According to GGA-PBE, double perovskite Ca$_2$NiO$_6$W has a mass per unit volume of 5.95 g cm⁻³, a ΔE vs. competing phases of 50 meV atom⁻¹ and an atomization energy per atom of 5.89 eV atom⁻¹.

At the r2SCAN+U fit to orders, Monte Carlo level, Ruddlesden-Popper MnO$_4$Sr$_2$ shows a T_N (fit to magnetic configurations) of 69 K. As measured, it has a Néel temperature of 170 K (K2NiF4 type, neutron diffraction).

According to r2SCAN+U, NbO$_6$V$_2$ (space group Pc) has a maximum local magnetic moment of 1.41 μ_B, a spontaneous magnetization of 0.36 T and an energy gain of the FM state over the most stable alternative spin configuration of 5 meV per magnetic atom.

According to HSE, BiHf$_2$NaO$_6$ (space group R3) has a calculated direct band gap of 4.72 eV, a mass per unit volume of 8.22 g cm⁻³ and a ΔE vs. competing phases of 39 meV atom⁻¹.

At the r²SCAN level, AgB$_2$CuSe$_4$ (space group I$\bar{4}$) shows an E$_{form}$ of -0.13 eV atom⁻¹.

At the r2SCAN+rVV10 level, SrHPO4 (space group P1) shows an E$_{form}$ of -2.65 eV atom⁻¹. When SrHPO4 (phase not stated) is measured, the formation enthalpy is -431.3 kcal/mol (298 K).

At the GGA-PBE level, BrDyS (space group R$\bar{3}$m) (remark: 4f moments left out) shows a magnetic moment of 0.00 μ_B/atom.

At the r²SCAN level, CaCl$_6$Eu$_2$ (space group P$\bar{3}$) shows an E$_{form}$ of -2.73 eV atom⁻¹.

According to r²SCAN, AsFe$_2$S$_3$ (space group Pm) has a mass per unit volume of 5.51 g cm⁻³, a ΔE vs. competing phases of 38 meV atom⁻¹, an atomization energy per atom of 3.92 eV atom⁻¹ and an electronic DOS g(E$_F$) of 0.07 per eV per atom.

At the r2SCAN+U level, TiVO4 (space group Pc) shows a V/N of 10.1 Å^3/atom.

According to r²SCAN, CuLi$_2$Mn$_3$P$_3$ (space group P$\bar{4}$m2) has an E$_{form}$ of -0.63 eV atom⁻¹.

According to r²SCAN, InNaO$_2$ (space group R$\bar{3}$m) has a shear modulus G of 64 GPa and a modulus of elasticity of 159 GPa.